La2PtGe2 (#92) | DFT-r2SCAN | heat of formation -1.08 eV per atom